DFT results

With PET-OMAD-S (machine-learned potential), we obtain for hcp Cu in P63/mmc a lowest zone-centre optic mode frequency (negative when imaginary) of 105.2 cm^-1.